Relaxed structures from a DFT study of a recoiling Se atom in WSe2; 2H polytype, bonded to 3 W, 150-atom cell at 0 K, at r2SCAN+rVV10's lattice, 50° from pointing at a bonded neighbour, on a line that passes 0.8 Å from the W atom 4.1 Å ahead

They can include metastable forms, forms that only their symmetry keeps from distorting, and reference structures, such as a clean host or a free molecule. Many lattices were held, and may come from another functional. Learned potentials proposed many of the starting structures, and made any amorphous part.

A supercell after a recoil (100 Se and 50 W atoms), relaxed in r2SCAN:
150
Lattice="6.6108 5.7251 -13.1797 1.6527 8.5876 13.1797 16.5269 0 0" pbc="T T T"
Se 18.137 6.594 -11.553
Se 11.535 6.547 -11.492
Se 8.238 6.569 -11.515
Se 14.833 6.555 -11.509
Se 21.454 6.589 -11.544
W 21.446 4.633 -9.951
W 18.14 4.657 -9.951
W 8.222 4.644 -9.883
W 14.835 4.641 -9.866
W 16.494 7.5 -9.852
W 19.794 7.504 -9.864
W 23.104 7.503 -9.853
W 11.536 4.638 -9.838
W 9.881 7.5 -9.833
W 13.188 7.498 -9.834
Se 6.55 3.649 -8.276
Se 16.519 3.669 -8.258
Se 19.779 3.651 -8.347
Se 9.861 3.674 -8.203
Se 13.198 3.681 -8.182
Se 8.217 6.529 -8.187
Se 11.533 6.544 -8.165
Se 14.849 6.537 -8.181
Se 18.152 6.513 -8.217
Se 21.444 6.503 -8.226
Se 11.544 4.62 -4.902
Se 14.901 4.61 -4.874
Se 9.798 7.48 -4.858
Se 13.205 7.496 -4.897
Se 16.556 7.484 -4.881
Se 18.202 10.336 -4.869
Se 21.539 10.255 -4.859
Se 18.226 4.603 -4.807
Se 8.177 4.684 -4.806
Se 19.943 7.459 -4.825
Se 8.212 10.276 -4.845
Se 11.545 10.373 -4.831
Se 14.869 10.376 -4.845
Se 4.991 4.676 -4.749
W 9.912 3.685 -3.206
W 13.21 3.671 -3.236
W 16.535 3.669 -3.164
W 11.547 6.527 -3.24
W 14.871 6.538 -3.233
W 18.191 6.53 -3.187
W 9.879 9.371 -3.192
W 13.216 9.382 -3.206
W 16.535 9.388 -3.212
W 19.863 9.375 -3.197
W 8.256 12.234 -3.187
W 6.609 3.698 -3.085
W 5.076 6.591 -3.101
W 8.154 6.593 -3.137
W 6.611 9.265 -3.149
W 14.876 12.235 -3.114
W 11.564 12.254 -3.117
W 3.312 3.786 -3.02
Se 13.202 1.77 -1.563
Se 11.574 4.636 -1.569
Se 14.841 4.64 -1.56
Se 13.206 7.464 -1.569
Se 16.514 7.487 -1.554
Se 19.851 13.205 -1.562
Se 23.117 13.201 -1.555
Se 9.964 1.785 -1.522
Se 16.443 1.781 -1.462
Se 8.307 4.675 -1.501
Se 18.119 4.684 -1.453
Se 9.902 7.458 -1.544
Se 19.852 7.488 -1.52
Se 8.227 10.319 -1.531
Se 11.556 10.297 -1.525
Se 14.879 10.292 -1.519
Se 18.191 10.334 -1.549
Se 21.514 10.34 -1.547
Se 16.566 13.189 -1.491
Se 3.273 1.784 -1.371
Se 6.685 1.792 -1.382
Se 4.996 4.708 -1.408
Se 6.63 7.502 -1.382
Se 9.877 13.137 -1.444
Se 13.23 13.13 -1.393
Se 6.604 9.395 1.493
Se 19.724 9.381 1.512
Se 21.435 12.347 1.507
Se 4.877 6.488 1.563
Se 8.29 6.485 1.571
Se 18.111 6.521 1.646
Se 9.965 9.387 1.563
Se 16.448 9.39 1.63
Se 8.258 12.339 1.55
Se 18.108 12.292 1.6
Se 3.257 3.667 1.673
Se 6.578 3.663 1.667
Se 9.9 3.673 1.662
Se 13.196 3.696 1.671
Se 16.486 3.69 1.678
Se 11.568 6.527 1.659
Se 14.835 6.533 1.674
Se 13.206 9.397 1.66
Se 11.555 12.28 1.66
Se 14.829 12.273 1.668
W 6.58 7.405 3.144
W 8.315 10.41 3.139
W 21.386 10.401 3.084
W 19.799 7.507 3.239
W 18.126 10.358 3.232
W 4.916 4.641 3.307
W 8.243 4.635 3.306
W 11.539 4.631 3.337
W 18.143 4.634 3.337
W 9.883 7.501 3.269
W 13.194 7.499 3.337
W 16.486 7.501 3.321
W 11.543 10.353 3.301
W 14.84 10.362 3.326
W 14.84 4.636 3.35
Se 6.601 9.398 4.544
Se 19.819 9.446 4.837
Se 4.944 6.589 4.911
Se 8.206 6.573 4.918
Se 9.848 9.42 4.915
Se 3.28 3.696 5
Se 6.578 3.705 4.984
Se 9.877 3.684 4.995
Se 13.186 3.669 5.006
Se 16.496 3.675 5.008
Se 11.512 6.559 4.978
Se 14.848 6.552 5.008
Se 18.177 6.574 4.963
Se 13.182 9.414 4.993
Se 16.523 9.422 4.965
Se 5.769 9.891 6.656
Se 13.218 7.468 8.292
Se 16.546 7.479 8.306
Se 11.522 10.349 8.327
Se 14.875 10.338 8.29
Se 3.324 7.505 8.386
Se 9.89 7.502 8.378
Se 18.221 10.335 8.37
Se 6.626 7.524 8.468
Se 8.238 10.346 8.479
Se 4.945 10.377 8.762
W 11.582 6.52 9.98
W 14.885 6.513 9.95
W 13.217 9.39 9.956
W 16.52 9.398 9.979
W 3.221 9.344 10.149
W 9.931 9.409 10.065
W 6.675 9.364 10.222
